Computed values

r2SCAN+rVV10 gives neutral yttrium on the aluminum site (12-fold site) in YMn₂Al₅ [I4/mmm] (32-atom host supercell) (remark: doubtful) a net spin magnetization integrated over the cell of 25.46 μ_B.